DFT results

[DFT-r2SCAN] Ba5Rh2Au intermetallic (I4/mcm, #140): Rh–Rh nearest-neighbor distance = 2.87 Å, closest Ba–Rh contact distance = 3.21 Å, closest Ba–Au contact distance = 3.61 Å